Computed values

Ho8Rh5C12 (space group C2/m, #12) / DFT-r2SCAN / elastic constant (C46) 8.5 GPa
ZrGa (space group Cmcm, #63) / DFT-r2SCAN / elastic constant (C11) 177 GPa / elastic constant (C12) 69.1 GPa / elastic constant (C13) 100 GPa / elastic constant (C22) 281 GPa / elastic constant (C23) 47.1 GPa / elastic constant (C33) 215 GPa
Ca5Al2Si3O14 (space group C2/c, #15) / DFT-r2SCAN / bulk over shear modulus 1.68 / longitudinal sound speed 9.09 km/s / transverse sound speed 5.23 km/s / mean sound speed 5.81 km/s / Debye temperature 792 K / minimum lattice thermal conductivity 2.3 W/(m K)
FeIr5 (space group P4/mmm, #123) / DFT-r2SCAN / net magnetic moment 0.0 μB per atom
Sr3Tc2O7 (space group I4/mmm, #139) / DFT-r2SCAN / nearest neighbours (Tc–O) 1.97 Å / nearest neighbours (Sr–O) 2.44 Å
Sr2Fe2OSe2F2 (space group I4/mmm, #139) / DFT-r2SCAN / largest spin moment within a sphere 3.22 μB / best other order less best altermagnet -46 meV per magnetic atom
Ba3SrTa2O9 (space group P6_3/mmc, #194) / DFT-r2SCAN / mean Bader charge (Ba) 1.61 e / mean Bader charge (Sr) 1.62 e / mean Bader charge (Ta) 2.90 e / mean Bader charge (O) -1.36 e
YbSbI6 (space group C2), 121Sb Mössbauer spectrum / r2SCAN+rVV10 / isomer shift against InSb (Sb) -7.46 mm/s / quadrupole coupling (Sb) 0.52 mm/s / field gradient Vzz (Sb) -1.20 ×10²¹ V/m² / field gradient's asymmetry (Sb) 0.36